First-principles data

When Pt₃Rh (Pm3̄m, cubic) (+2.4% biaxial strain in the (001) plane) is calculated with r2SCAN, the density of states within about 0.2 eV of the Fermi level is 1.742 states/eV per atom, the mean Fermi velocity is 3.424 10⁵ m/s, the energy relative to the unstrained cell is 14.50 meV/atom and the mean in-plane stress, positive in tension is 5.941 GPa.
We ran r2SCAN on Cu₂LuSi (Cmcm, orthorhombic) (+1% biaxial strain in the (100) plane) and found that its lattice constant a is 3.899 Å, its lattice constant b is 9.887 Å, its lattice constant c is 6.494 Å, its density is 8.760 g/cm³, its mean distance to the nearest neighbour is 2.536 Å and its shortest distance from Lu to its first shell of neighbours is 2.830 Å.
We ran r2SCANh on N (Immm) and found that its onset of strong absorption (10 per μm) is 9.785 eV, its reflectance at 589 nm is 2.583 %, its refractive index at 589 nm is 1.383, its extinction coefficient at 589 nm is 0.000, its refractive index at 193 nm is 1.474 and its extinction coefficient at 193 nm is 0.000. Measurements on N2 (solid) find a refractive index of 1.22 (at 488 nm, 60 K).
We ran r2SCAN on BiCl₄Cu₂S₂Sb (Amm2, orthorhombic) and found that its volume is 22 Å³/atom.